{"formula": "rhombohedral C1 Ga1 V2", "sg": "#166", "case": "(112̄0) slab, 5.8 Å thick film", "xc": "DFT (r2SCAN)", "surface energy per unit area [J/m^2]": 2.6}
{"formula": "hexagonal N4 Nb1 Ta2 Zr1", "sg": "#187", "case": "(112̄0) slab, 7.5 Å thick film", "xc": "SevenNet-l3i5 (machine-learned potential)", "surface energy per unit area [J/m^2]": 1.9}
{"formula": "tetragonal Au1 Ir2 Zn3", "sg": "#123", "case": "(101) slab, 11.6 Å thick film", "xc": "hybrid DFT (HSE06)", "remark": "doubtful: it includes the strain energy of another functional's geometry", "surface energy per unit area [J/m^2]": 1.9}
{"formula": "Hf2Pt2GaBi", "sg": "I-42d", "case": "(110) surface, 8.9 Å film", "xc": "r²SCAN+D3(BJ)-ATM", "surface energy per unit area [J/m^2]": 1.9}
{"formula": "Cu2HgGeS2Te2", "sg": "Fmm2", "case": "(110) surface, 11.6 Å film", "xc": "SG4", "remark": "doubtful: it includes the strain energy of another functional's geometry", "surface energy per unit area [J/m^2]": 0.3}
{"formula": "hexagonal Cu7 Zn2", "sg": "#189", "case": "(101̄0) slab, 18.0 Å thick film", "xc": "DFT-PBEsol", "surface energy per unit area [J/m^2]": 1.5}
{"formula": "rhombohedral C1 Hf2 Sb1", "sg": "#166", "case": "(112̄0) slab, 8.5 Å thick film", "xc": "DFT-PBEsol", "surface energy per unit area [J/m^2]": 1.9}
{"formula": "monoclinic Mg1 Te4 Y2", "sg": "#12", "case": "(001) slab, 13.1 Å thick film", "xc": "DFT (r2SCAN)", "surface energy per unit area [J/m^2]": 1.0}
{"formula": "monoclinic Lu1 O4 Ta1", "sg": "#12", "case": "(001) slab, 13.4 Å thick film", "xc": "DFT (r2SCAN)", "surface energy per unit area [J/m^2]": 1.3}
{"formula": "HfZrGe2", "sg": "Pmc21", "case": "(010) surface, 10.7 Å film", "xc": "PET-OMat-S (machine-learned potential)", "surface energy per unit area [J/m^2]": 1.9}
{"formula": "cubic Au1 Sb1", "sg": "#225", "case": "(110) slab, 6.0 Å thick film", "xc": "DFT (LDA)", "remark": "doubtful: it includes the strain energy of another functional's geometry", "surface energy per unit area [J/m^2]": 0.8}
{"formula": "monoclinic Cu1 Ga1 V2", "sg": "#11", "case": "(010) slab, 9.4 Å thick film", "xc": "DFT (r2SCAN)", "surface energy per unit area [J/m^2]": 2.1}
{"formula": "tetragonal Ca1 O5 Sr4", "sg": "#87", "case": "(110) slab, 22.6 Å thick film", "xc": "vdW-DF", "remark": "doubtful: it includes the strain energy of another functional's geometry", "surface energy per unit area [J/m^2]": 1.1}
{"formula": "monoclinic Ag1 Cd2 Ga1 Se4", "sg": "#8", "case": "(010) slab, 6.3 Å thick film", "xc": "r²SCAN+D4", "remark": "doubtful: it includes the strain energy of another functional's geometry", "surface energy per unit area [J/m^2]": 0.4}
{"formula": "tetragonal Cu1 Ir2 Nb1", "sg": "#139", "case": "(100) slab, 7.9 Å thick film", "xc": "optB86b-vdW", "remark": "doubtful: it includes the strain energy of another functional's geometry", "surface energy per unit area [J/m^2]": 3.0}
{"formula": "Ti3Zn2N", "sg": "P4132", "case": "(001) surface, 10.1 Å film", "xc": "DFT (LDA)", "remark": "doubtful: it includes the strain energy of another functional's geometry", "surface energy per unit area [J/m^2]": 2.5}
{"formula": "tetragonal Ni2 Ru1 W1", "sg": "#119", "case": "(100) slab, 5.5 Å thick film", "xc": "r²SCAN+rVV10", "surface energy per unit area [J/m^2]": 3.5}
{"formula": "monoclinic Mg1 O6 Si2 Zn1", "sg": "#15", "case": "(001) slab, 5.0 Å thick film", "xc": "r²SCAN+D3(BJ)", "surface energy per unit area [J/m^2]": 1.5}
{"formula": "TiPd2", "sg": "I4/mmm", "case": "(001) surface, 4.3 Å film", "xc": "MACE-MPA-0 (machine-learned potential)", "surface energy per unit area [J/m^2]": 1.4}
{"formula": "orthorhombic Ge2 La1 Ni1", "sg": "#62", "case": "(110) slab, 9.0 Å thick film", "xc": "DFT (r2SCAN)", "surface energy per unit area [J/m^2]": 1.1}
{"formula": "trigonal Au2 Bi1 Cu2 Sn3", "sg": "#156", "case": "(112̄0) slab, 6.4 Å thick film", "xc": "hybrid DFT (HSE06)", "remark": "doubtful: it includes the strain energy of another functional's geometry", "surface energy per unit area [J/m^2]": 0.7}
{"formula": "monoclinic As3 Ga1 In4 P2", "sg": "#5", "case": "(100) slab, 4.7 Å thick film", "xc": "DFT (r2SCAN)", "surface energy per unit area [J/m^2]": 1.0}
{"formula": "monoclinic B2 Ba2 Co1 O6", "sg": "#12", "case": "(100) slab, 12.5 Å thick film", "xc": "r²SCAN+rVV10", "remark": "not the ground state; doubtful: it includes the strain energy of another functional's geometry", "surface energy per unit area [J/m^2]": 0.9}
{"formula": "cubic B12 Np1", "sg": "#225", "case": "(001) slab, 3.7 Å thick film", "xc": "DFT (r2SCAN)", "surface energy per unit area [J/m^2]": 3.8}